Simulation summary

Compound & Symmetry & Case & Theory & Remark & Result \\
\hline
gaseous RuMeF3⁺ & - & doublet, rearranged, cation of: trifluoro(methyl)ruthenium & ωB97X-D3(BJ) & a ground state's spin is unsure; lacks the spin-orbit correction & distance between the ruthenium and carbon atoms 3.196 Å; Ru-F distance (min.) 1.779 Å \\
Ta3Pd surface alloy on Ta(110), confined to the top layer & - & - & GGA-PBEsol & the added element's arrangement is assumed & workfunction 4.5 eV \\
AlPd$_2$ & Pnma & r2SCAN structure, axes b < a < c & r2SCAN + spin-orbit coupling + Boltzmann transport with a constant mean free path & the same calculation in r2SCAN missed its lab check; the mean Hall coefficient's sign depends on the scattering that is assumed & low-field Hall coefficient R$_0$ for H ∥ a at T = 295 K 0.829 ×10⁻¹⁰ m³/C; 295 K ordinary Hall coeff. (low field, B along b, − for electrons, + for holes) -1.49 ×10⁻¹⁰ m³/C; normal Hall coefficient at 295 K in a weak magnetic field parallel to c (negative for n-type conduction) 0.035 ×10⁻¹⁰ m³/C; low-field ordinary Hall constant at 295 K, averaged over field directions (positive if hole-like) -0.207 ×10⁻¹⁰ m³/C \\
α-MoSi$_2$ & - & (110) top surface, current in that plane and perpendicular to [1-11], single crystal with fully diffuse surfaces & r2SCAN + a Boltzmann size-effect model & not checked against measurements; its bulk resistivity comes from a calculation that missed its lab check & square-wire resistivity at 295 K and 5 nm linewidth 169 uOhm cm; square-wire resistivity at 295 K and 10 nm linewidth 91.9 uOhm cm; square-wire resistivity at 295 K and 20 nm linewidth 53.1 uOhm cm \\
gaseous difluoromethane (CH2F2) & - & C atom (bonded to 2 H and 2 F), isolated molecule & r2SCAN+rVV10 & - & r(C-H) 1.09 Å; r(C-F) 1.36 Å \\
the reaction SiHF3* → SiHF2* + F* on Ir(111) & - & - & harmonic transition-state theory on RPBE//rev-vdW-DF2 & it probably has a faster way to split & common logarithm of the rate constant of the back reaction in s⁻¹ per site, at 300 °C and unit coverages 8.2; common logarithm of the reaction probability per molecule striking the surface from the gas at 300 °C -16.9 \\
rutile TiO2 with 1 Al for Ti and 1 Ta for Ti in 8 formula units & - & lowest arrangement found, stress-free, space group Cm, the ideal rutile cell's axes a ≤ b, single domain at 0 K and fixed strain & r2SCAN+rVV10 with PBEsol's Born charges and ε∞ & this method missed its lab check; the cell is polar, so this may be a frozen ferroelectric's response; undoped rutile TiO2 comes out much too soft & ⟨ε$_s$⟩ 107; static dielectric tensor component ε$_{aa}$ 114; static permittivity in the b direction 114; ε$_c$(0) 91.4 \\
vitreous InGaZnO$_4$ & - & reaction Zn-O + H2O → Zn-OH + H-O of one molecule with one Zn-O bond, at one 1.89 Å bond picked as typical, with the attacked Zn bonded to 4 O, and the leaving O to 2 Ga and 1 Zn at angles of 114° and 128° to the bond & PBE0-D3(BJ) on r2SCAN+rVV10 geometries & a learned potential made the glass; the attacked bond doesn't fully break & theoretical zone-centre energy gap of the cell at the reaction's saddle point 3.30 eV; theoretical HOMO–LUMO gap of the product cell at Γ 3.36 eV \\